Calculated properties

In2PSb (P3m1) by RPBE → E_form -0.2 eV atom⁻¹
ZnSnSe2 (R-3m, No. 166) by AM05 (remark: doubtful: it includes the strain energy of another functional's geometry) → E_form -0.4 eV atom⁻¹
Fe6GaSn (P4/mmm) by DFT-PBEsol → E_form 0.0 eV atom⁻¹
Rh2Sb (Fm-3m, No. 225) by DFT (LDA) → E_form -0.3 eV atom⁻¹
ordered Ge0.5Sn0.5S (Pma2, No. 28) by vdW-DF-cx (remark: doubtful: it includes the strain energy of another functional's geometry) → E_form -0.5 eV atom⁻¹
AsBNP (P3m1, No. 156) by DFT-PBEsol → E_form 0.2 eV atom⁻¹
SnIn6Au2 (P-3m1, No. 164), 33% unlike-species pairs, P3m1 ordering by DFT (LDA) (remark: doubtful: it includes the strain energy of another functional's geometry) → E_form -0.2 eV atom⁻¹
ordered SnS0.25Se0.375Te0.375 (Pmm2, No. 25) by DFT-PBE → E_form -0.3 eV atom⁻¹